First-principles data

| compound | system | method | remark | result |
|---|---|---|---|---|
| intermediate in the gas-phase ligand-exchange reaction WO2Cl2 + AlI3 → WO2ClI + AlClI2 | singlet, both breaking and forming bonds present | ωB97X-D3(BJ) | - | tungsten–chlorine distance for the bond that the reaction cleaves 2.62 angstrom; Mayer bond index of the W-Cl bond that the reaction cleaves 0.42; aluminum–iodine distance for the bond that the reaction cleaves 2.61 angstrom; Mayer bond index of the Al-I bond that the reaction cleaves 0.67; W-I bond distance (bond that forms during the reaction) 2.73 angstrom; Mayer bond order for the tungsten–iodine bond established in the course of the reaction 0.71 |
| transition state for conversion of WCl5 and N2H4 into W(NH2NH)Cl4 and HCl by homogeneous vapor-phase protonolysis | doublet path, step 1 of 2 | ωB97X-D3(BJ) | - | tungsten–chlorine distance for the bond that the reaction cleaves 3.40 angstrom; Mayer bond index of the W-Cl bond that the reaction cleaves 0.21; hydrogen–nitrogen distance for the bond that the reaction cleaves 1.05 angstrom; Mayer bond index of the H-N bond that the reaction cleaves 0.82; W-N bond distance (bond that forms during the reaction) 2.14 angstrom; Mayer bond order for the tungsten–nitrogen bond established in the course of the reaction 1.26 |
| saddle point for the gas-phase WOCl4 + SiH2Cl2 → WO(SiHCl2)Cl3 + HCl silylation reaction | singlet reaction channel | ωB97X-V | - | d(W–Cl) of the breaking bond 2.66 angstrom; MBO(W–Cl) for the breaking bond 0.51; d(H–Si) of the breaking bond 1.83 angstrom; MBO(H–Si) for the breaking bond 0.31; r(W–Si) for the bond being formed 2.87 angstrom; W–Si Mayer bond order (forming bond) 0.49 |
| transition state for conversion of WCl6 and HI into WCl5I and HCl by homogeneous vapor-phase protonolysis | singlet reaction channel | ωB97X-D3(BJ) | - | d(W–Cl) of the breaking bond 2.56 angstrom; MBO(W–Cl) for the breaking bond 0.69; d(H–I) of the breaking bond 1.73 angstrom; MBO(H–I) for the breaking bond 0.68; r(W–I) for the bond being formed 2.89 angstrom; W–I Mayer bond order (forming bond) 0.68 |
| saddle point for the gas-phase WCl5 + SiH4 → W(SiH3)Cl4 + HCl silylation reaction | doublet PES | ωB97X-D3(BJ) | - | d(W–Cl) of the breaking bond 2.68 angstrom; MBO(W–Cl) for the breaking bond 0.48; d(H–Si) of the breaking bond 1.89 angstrom; MBO(H–Si) for the breaking bond 0.21; r(W–Si) for the bond being formed 2.66 angstrom; W–Si Mayer bond order (forming bond) 0.75 |
| transition state for WCl5 + cyclo[OSiH2OSiH2OSiH2] → W(OSiH2OSiH2OSiH2Cl)Cl4 in the gas phase | doublet path; second reactant: a molecular model of a siloxane ring of three Si; surface modeled: silica | ωB97X-D3(BJ) | - | d(W–Cl) of the breaking bond 2.50 angstrom; MBO(W–Cl) for the breaking bond 0.51; d(Si–O) of the breaking bond 2.04 angstrom; MBO(Si–O) for the breaking bond 0.44; r(W–O) for the bond being formed 1.96 angstrom; W–O Mayer bond order (forming bond) 0.70 |
| vapor-phase ligand metathesis of WOCl4 with Al(CH3)3 giving WO(CH3)Cl3 and Al(CH3)2Cl | - | ωB97X-D3(BJ) | - | W–Cl bond distance (reacting bond, first reactant) 2.28 angstrom; MBO of the reacting W–Cl bond in reactant 1 1.10; Hirshfeld stockholder charge of the first reactant's tungsten atom 0.69 e; length of the aluminum–carbon bond that reacts in the second reactant 1.96 angstrom; MBO of the reacting Al–C bond in reactant 2 1.05; Hirshfeld charge at the Al center of the second reactant 0.59 e |
| prereaction complex for gas-phase formation of WO2(NH2NH)Cl and HCl from WO2Cl2 and N2H4 by protonolysis | singlet spin state | ωB97X-D3(BJ) | - | tungsten–chlorine distance for the bond that the reaction cleaves 2.35 angstrom; Mayer bond index of the W-Cl bond that the reaction cleaves 0.92; hydrogen–nitrogen distance for the bond that the reaction cleaves 1.02 angstrom; Mayer bond index of the H-N bond that the reaction cleaves 0.95; W-N bond distance (bond that forms during the reaction) 2.25 angstrom; Mayer bond order for the tungsten–nitrogen bond established in the course of the reaction 0.53 |
| the gas-phase reaction WCl5 + Si(CH3)(OSiH3)3 → W(CH3)Cl4 + SiCl(OSiH3)3 | second reactant: a molecular model of a methyl; surface modeled: a low-k organosilicate | ωB97X-D3(BJ) | - | W–Cl bond distance (reacting bond, first reactant) 2.30 angstrom; MBO of the reacting W–Cl bond in reactant 1 1.10; Hirshfeld stockholder charge of the first reactant's tungsten atom 0.51 e; length of the silicon–carbon bond that reacts in the second reactant 1.84 angstrom; MBO of the reacting Si–C bond in reactant 2 1.22; Hirshfeld partial charge on Si at the reaction site of the second reactant 0.57 e |
| WOCl4 + Al(C2H5)3 → WO(C2H5)Cl3 + Al(C2H5)2Cl ligand-exchange transition state in the gas phase | singlet reaction channel | ωB97X-D3(BJ) | - | d(W–Cl) of the breaking bond 2.78 angstrom; MBO(W–Cl) for the breaking bond 0.33; d(Al–C) of the breaking bond 2.63 angstrom; MBO(Al–C) for the breaking bond 0.11; r(W–C) for the bond being formed 2.25 angstrom; W–C Mayer bond order (forming bond) 0.86 |
| protolysis transition state (WCl5 + HN(CH3)2 → W(N(CH3)2)Cl4 + HCl, gas phase) | doublet PES | ωB97X-D3(BJ) | - | d(W–Cl) of the breaking bond 2.70 angstrom; MBO(W–Cl) for the breaking bond 0.42; d(H–N) of the breaking bond 1.56 angstrom; MBO(H–N) for the breaking bond 0.18; r(W–N) for the bond being formed 2.00 angstrom; W–N Mayer bond order (forming bond) 0.96 |
| the product complex of the gas-phase abstraction WO2Cl2 + H → WO2Cl + HCl | doublet | ωB97X-D3(BJ) | - | tungsten–chlorine distance for the bond that the reaction cleaves 2.56 angstrom; Mayer bond index of the W-Cl bond that the reaction cleaves 0.43; H-Cl bond distance (bond that forms during the reaction) 1.30 angstrom; Mayer bond order for the hydrogen–chlorine bond established in the course of the reaction 0.90 |
| prereaction complex for gas-phase formation of WO(CH3O)Cl3 and HCl from WOCl4 and CH3OH by protonolysis | singlet spin state | ωB97X-D3(BJ) | - | tungsten–chlorine distance for the bond that the reaction cleaves 2.32 angstrom; Mayer bond index of the W-Cl bond that the reaction cleaves 1.01; hydrogen–oxygen distance for the bond that the reaction cleaves 0.97 angstrom; Mayer bond index of the H-O bond that the reaction cleaves 0.94; W-O bond distance (bond that forms during the reaction) 2.38 angstrom; Mayer bond order for the tungsten–oxygen bond established in the course of the reaction 0.26 |
| gaseous WCl(OH) | name: chloro(hydroxo)tungsten | ωB97X-D3(BJ) | a ground state's spin is unsure | r(W-Cl) 2.232 angstrom; r(W-O) 1.817 angstrom; Cl–W–O valence angle 179 ° |
| gaseous WCl4 | name: tungsten tetrachloride | ωB97X-D3(BJ) | - | distance from central W to ligand Cl 2.244 angstrom; smallest angle between two W–Cl bonds at the same W atom 109 °; maximum bond angle θ(Cl-W-Cl) 110 ° |
| the transition state of the gas-phase reaction WCl5 + SiF(OSiH3)3 → WCl4F + SiCl(OSiH3)3 | doublet path; second reactant: a molecular model of a fluoride; surface modeled: silica | ωB97X-D3(BJ) | - | d(W–Cl) of the breaking bond 2.42 angstrom; MBO(W–Cl) for the breaking bond 0.68; d(Si–F) of the breaking bond 1.85 angstrom; MBO(Si–F) for the breaking bond 0.55; r(W–F) for the bond being formed 2.07 angstrom; W–F Mayer bond order (forming bond) 0.40 |
| gas-phase ligand exchange WH2Cp2 + SiH2Cl2 → WHCp2Cl + SiH3Cl | - | ωB97X-D3(BJ) | - | length of the new tungsten–chlorine bond in the first reaction product 2.45 angstrom; Mayer bond index for the W-Cl bond formed in the first product 0.83; q_Hirshfeld(W) in product 1 0.27 e; newly formed Si–H bond distance in product 2 1.48 angstrom; Mayer bond order between the newly bonded Si and H atoms in the second product 0.95; Hirshfeld charge on Si in the second product 0.34 e |
| precomplex for the vapor-phase addition of WCl5 to cyclic NHSiH2NHSiH2 forming W(NHSiH2NHSiH2Cl)Cl4 | doublet; second reactant: a molecular model of a silazane ring of two Si; surface modeled: silicon nitride | ωB97X-D3(BJ) | - | tungsten–chlorine distance for the bond that the reaction cleaves 2.32 angstrom; Mayer bond index of the W-Cl bond that the reaction cleaves 1.03; silicon–nitrogen distance for the bond that the reaction cleaves 1.81 angstrom; Mayer bond index of the Si-N bond that the reaction cleaves 0.84; W-N bond distance (bond that forms during the reaction) 2.20 angstrom; Mayer bond order for the tungsten–nitrogen bond established in the course of the reaction 0.50 |
| gas-phase reaction between WO2Cl2 and atomic H yielding WO2Cl and HCl by abstraction | - | ωB97X-D3(BJ) | - | W–Cl bond distance (reacting bond, first reactant) 2.25 angstrom; MBO of the reacting W–Cl bond in reactant 1 1.09; Hirshfeld stockholder charge of the first reactant's tungsten atom 0.78 e |
| WOCl4 + Si2H6 → WH(O)Cl3 + SiH3SiH2Cl ligand-exchange transition state in the gas phase | singlet reaction channel | ωB97X-D3(BJ) | - | d(W–Cl) of the breaking bond 2.58 angstrom; MBO(W–Cl) for the breaking bond 0.50; d(Si–H) of the breaking bond 1.69 angstrom; MBO(Si–H) for the breaking bond 0.38; r(W–H) for the bond being formed 1.79 angstrom; W–H Mayer bond order (forming bond) 0.50 |
| transition state of the gas-phase ligand exchange WO2Cl2 + SiH3N(CH3)2 → WO2(N(CH3)2)Cl + SiH3Cl | singlet reaction channel | ωB97X-D3(BJ) | - | d(W–Cl) of the breaking bond 2.75 angstrom; MBO(W–Cl) for the breaking bond 0.30; d(Si–N) of the breaking bond 2.32 angstrom; MBO(Si–N) for the breaking bond 0.32; r(W–N) for the bond being formed 2.02 angstrom; W–N Mayer bond order (forming bond) 0.80 |
| reaction WOCl4(g) + SiH3N(CH3)2(g) → WO(N(CH3)2)Cl3(g) + SiH3Cl(g) | - | ωB97X-D3(BJ) | - | W–Cl bond distance (reacting bond, first reactant) 2.28 angstrom; MBO of the reacting W–Cl bond in reactant 1 1.10; Hirshfeld stockholder charge of the first reactant's tungsten atom 0.69 e; length of the silicon–nitrogen bond that reacts in the second reactant 1.72 angstrom; MBO of the reacting Si–N bond in reactant 2 1.11; Hirshfeld charge at the Si center of the second reactant 0.34 e |
| gaseous WCl6 | - | PBE0-D3(BJ) | - | W-Cl bond length (central atom to ligand) 2.282 angstrom; IAO net atomic charge on the central tungsten atom 1.34 e; QTAIM charge on the central W 2.61 e |
| the reactant complex of the gas-phase insertion WOCl4 + SiCl2 → WO(SiCl3)Cl3 | singlet | ωB97X-D3(BJ) | - | tungsten–chlorine distance for the bond that the reaction cleaves 2.43 angstrom; Mayer bond index of the W-Cl bond that the reaction cleaves 0.68; W-Si bond distance (bond that forms during the reaction) 3.56 angstrom; Mayer bond order for the tungsten–silicon bond established in the course of the reaction 0.00; Si-Cl bond distance (bond that forms during the reaction) 2.45 angstrom; Mayer bond order for the silicon–chlorine bond established in the course of the reaction 0.51 |
| reaction of WO2Cl2 with N2H4 to form WO2(NH2NH)Cl and HCl in the gas phase | - | ωB97X-D3(BJ) | - | W–Cl bond distance (reacting bond, first reactant) 2.25 angstrom; MBO of the reacting W–Cl bond in reactant 1 1.09; Hirshfeld stockholder charge of the first reactant's tungsten atom 0.78 e; length of the hydrogen–nitrogen bond that reacts in the second reactant 1.02 angstrom; MBO of the reacting H–N bond in reactant 2 0.99 |